First-principles data

AgNaZn$_3$O$_4$ (space group Cm) was studied in r2SCAN, where its mean distance from the Ag site to its 2 nearest neighbours equals 2.369 Å. Within PET-OMat-S (machine-learned potential), ordered InTe$_{0.5}$S$_{0.5}$ (space group Ima2) (+2.4% biaxial strain in the (001) plane) is found to have a volume of 32 Å³ per atom.